Task: estimate the r²SCAN+U with independent particles and r²SCAN+U's gap, at long wavelengths result for the aluminum vanadium oxide AlVO₃ (R3̄).
Answer: static birefringence Δn (IPA) 0.184 and static refractive index in the independent-particle approximation 2.16

As measured, CaSn(BO3)2 (R-3) has a size of the birefringence of 0.118 (nordenskioldine) and a refractive index of 1.66 (nordenskiöldine, dolomite type, at 589 nm, along c, natural mineral).
Task: estimate the r²SCAN with independent particles and HSE06's gap, at long wavelengths result for CaSn(BO3)2 (R-3).
Answer: static birefringence Δn (IPA) 0.071 and static refractive index in the independent-particle approximation 1.72

Q: What does r²SCAN+U with independent particles and r²SCAN+U's gap, at long wavelengths give for CrPtSbO₆ (P4₂nm)?
A: The static birefringence Δn (IPA) is 0.210 and the static refractive index in the independent-particle approximation is 2.46.

Q: What does r²SCAN with independent particles and HSE06's gap, at long wavelengths give for ZnSr₂Ge₂O₇ (P4̄2₁m)?
A: The static birefringence Δn (IPA) is 0.035 and the static refractive index in the independent-particle approximation is 1.71.